Simulation summary

Within PBEsol on HSE06 geometries, an Al dopant on a Ga site adjacent to an O interstitial in β-Ga₂O₃ (charge -1, spin 1/2, on the Ga site with 6 O at a mean 2.00 Å, about C1 symmetry, nucleus: Ga with 6 O at 1.93 to 2.15 Å, 2.54 Å from the atom with the most spin) (remark: this charge is never the stable one) is found to have an e²qQ/h for ⁶⁹Ga of 19.6 MHz and a local spin population from Voronoi analysis of -0.003 electrons.
A B dopant on a Ga site adjacent to a vacancy on the Ga sublattice in hexagonal GaN (charge 0, spin 3/2, about C1 symmetry, nucleus: Ga with 4 N at 1.92 to 1.95 Å, 5.44 Å from the atom with the most spin) was studied in HSE06, where its e²qQ/h for ⁶⁹Ga equals 10.7 MHz, its η_EFG equals 0.27, its local spin population from Voronoi analysis equals -0.006 electrons, its s contribution to the site's PAW-sphere spin magnetisation equals -0.006 electrons, its net p-electron spin within the atom's projector augmented-wave sphere equals -0.011 electrons and its d contribution to the site's PAW-sphere spin magnetisation equals 0.009 electrons.
A Mg dopant on a Zn site adjacent to an O interstitial in monoclinic InGaZnO₄ (P2/m, no. 10) (Ga and Zn ordered in rows, charge +1, spin 1/2, about Cs symmetry, nucleus: Ga with 5 O at 1.87 to 2.14 Å, 4.49 Å from the atom with the most spin, mean of 2 alike) was studied in HSE06, where its e²qQ/h for ⁶⁹Ga equals -9.82 MHz, its η_EFG equals 0.79, its local spin population from Voronoi analysis equals 0.000 electrons and its d contribution to the site's PAW-sphere spin magnetisation equals 0.001 electrons.